Calculations on gaseous FeOBr⁺ (cation of: bromooxoiron) with ωB97M-V//ωB97X-D3(BJ) yield a 2S+1 (ground state) of 5. Calculations on the first transition structure for scission of the Si-O bond of Si(OH)3-OSi(OH)F2, a molecular model of SiO2, by the F⁻ ion in water (3 further explicit waters, etchant at 1 mol/L, associative path; at this point: Si-F forms) with ωB97M-V/SMD//B3LYP-D4 yield a Wiberg bond order between the central Si and the leaving O of 0.62, a charge of the central Si in Knizia's intrinsic atomic orbital scheme of 1.92 e, an IAO partial charge of the leaving oxygen atom of -1.02 e and a Wiberg bond order of the Si–F bond being formed of 0.19.